DFT-PBEsol gives cubic perovskite KMnF3 in Pm-3m, #221 (remark: not the ground state) an energy of formation of -2.46 eV per atom.

DFT (r2SCAN) predicts that copper gallium telluride (CuGaTe2) in P4/mmm, #123 has an energy of formation of -0.08 eV per atom. Experiment gives CuGaTe2 (I-42d) a formation enthalpy of -168.2 kJ/mol.

SevenNet-0 (machine-learned potential) gives lead hafnium zirconium oxide (Pb2HfZrO6) in P4mm, #99 an energy of formation of -2.53 eV per atom.

WC gives GeSi3O8 in C2 (remark: doubtful: it includes the strain energy of another functional's geometry) an energy of formation of -2.54 eV per atom.

PBE+D3(BJ) predicts that SnMoSe2Te2 in P3m1, #156 has an energy of formation of -0.20 eV per atom.

DFT (LDA) gives Hf5Nb2N7 in C2/m (remark: doubtful: it includes the strain energy of another functional's geometry) an energy of formation of -1.95 eV per atom.

DFT-PBEsol gives Mg3S2Se in P3m1, #156 an energy of formation of -1.34 eV per atom.

PET-OMat-S (machine-learned potential) predicts that hafnium vanadium nitride (HfV5N6) in P-6m2, #187 has an energy of formation of -1.14 eV per atom.

DFT (r2SCAN) gives GaAlO3 in R3c (remark: doubtful: it includes the strain energy of another functional's geometry) an energy of formation of -2.73 eV per atom.

DFT-PBE gives thulium chromium iron boride (Tm2CrFeB4) in Pmmn, #59 an energy of formation of -0.30 eV per atom.

MACE-MPA-0 (machine-learned potential) predicts that hafnium tantalum aluminum carbide (Hf3Ta3Al2C4) in P3m1, #156 has an energy of formation of -0.71 eV per atom.

rSCAN predicts that aluminum vanadium carbide (AlVC2) in P3m1, #156 (remark: doubtful: it includes the strain energy of another functional's geometry) has an energy of formation of 0.03 eV per atom.

DFT (LDA) gives MgCdAlGa3O8 in R3m, #160 (remark: doubtful: it includes the strain energy of another functional's geometry) an energy of formation of -2.33 eV per atom.

revTPSS predicts that wurtzite InP (remark: doubtful: it includes the strain energy of another functional's geometry) has an energy of formation of -0.15 eV per atom. When InP (F-43m) is measured, the formation enthalpy is -88.7 kJ/mol (298 K).

MACE-MPA-0 (machine-learned potential) gives CdZn3S2Se2 in R3m, #160 an energy of formation of -0.72 eV per atom.

DFT-PBE gives GeSi11C2 in R3m, #160 (remark: doubtful: it includes the strain energy of another functional's geometry) an energy of formation of 0.27 eV per atom.